{"compound": "amorphous B0.6Hf0.4O1.46N0.16 on Si", "method": "r2SCAN meta-GGA", "remark": "a learned potential made the glass; this method failed its lab check", "insulator density [g/cm³]": 5.072, "insulator's optical permittivity": 3.084}